tetragonal ordered In₀.₅Al₀.₅Sb(100) slab (P4̄m2, #115), InSb termination above AlSb, from the bulk band edges by HSE06 => ionisation energy 4.93 eV
double perovskite OsYSr₂O₆(010) slab, O termination above O and Sr by r2SCAN => height of occupied surface states above the valence-band maximum (VBM) 0.11 eV, direction-averaged surface stress (tensile positive) 0.5 N/m
Hg2CdZnS4 (I-42m), Zn vacancy, in the growth that favours it most by r²SCAN with HSE06 band edges => defect formation energy ΔH_D,q (q = +4, E_F = E_V) 0.02 eV, defect formation energy ΔH_D,q (q = +3, E_F = E_V) 0.46 eV, defect formation energy ΔH_D,q (q = +2, E_F = E_V) 0.59 eV, defect formation energy ΔH_D,q (q = +1, E_F = E_V) 1.37 eV, defect formation energy ΔH_D,q (q = 0, E_F = E_V) 1.70 eV, defect formation energy ΔH_D,q (q = -1, E_F = E_V) 2.98 eV
alpha-quartz silica, Zr–F complex (Zr_{Si}–F_{O}) by r2SCAN => metastable trap level E_t − E_v (0/1+) 4.98 eV, metastable trap level E_t − E_v (1−/0) 3.80 eV
monoclinic BiSb₇Te₁₂ (C2/m, #12), interstitial Te (Teᵢ), in the growth that favours it most by r²SCAN+rVV10 with HSE06 band edges (remark: further charges may be stable) => midgap formation energy 1.90 eV
Rb2Hg3S4 (Ibam), La on Hg's site, site 8g at 0 0.34 0.25, in the growth that favours it most by r²SCAN+rVV10 with HSE06 band edges => defect formation energy ΔH_D,q (q = +2, E_F = E_V) -0.46 eV, defect formation energy ΔH_D,q (q = +1, E_F = E_V) -0.55 eV, defect formation energy ΔH_D,q (q = -1, E_F = E_V) 4.10 eV
monoclinic InSe₂ (C2/m, #12) by r²SCAN+rVV10 => calculated monolayer bandgap E_g 0.87 eV, calculated monolayer direct band gap 1.12 eV
tetragonal AlHg₂CuS₄ (I4̄, #82), Cu_Hg + Hg_Cu antisite pair, charge: 0 by r2SCAN => formation energy of a pair of neighbouring anti-site defects 0.31 eV
monoclinic terbium oxyhydroxide(001) slab, O termination above H by r2SCAN => direction-averaged surface stress (tensile positive) 1.1 N/m
hexagonal Sc₈Se(101̄0) slab (P6̄2m, #189), Sc termination above Sc and Sc and, on the other side, Sc₂Se termination above Sc by r2SCAN => average surface energy 1.22 J m⁻², mean surface stress (f_xx + f_yy)/2 (tension positive) 0.8 N/m
Sr₀.₇₅Ca₀.₂₅V₄O₉ (P4/n, #85), disordered solid solution by r²SCAN+U => enthalpy of formation -2.65 eV/atom
triclinic Lu₂CuS₂O₁₄Te₂(011̄) slab (P1̄, #2), O termination above O, half a plane of S, O, O and Lu by r2SCAN => calculated electronic band gap of the surface 1.71 eV